Computed values

At the r2SCAN+rVV10 shifted to the HSE06 gap level, monoclinic Ca₃AsP [C2/c, No. 15] shows a computed onset above band gap of 0.29 eV, an onset of direct absorption at 10 per μm of 2.39 eV, a direct absorption at 589 nm of 1.1 per μm and an efficiency of an ideal solar cell 0.5 μm thick by direct absorption of 20.0 %.